Compound, Symmetry, Functional, Enthalpy of formation [eV atom⁻¹]
ZrAuCu2Ni2, Imm2, DFT (r2SCAN), -0.4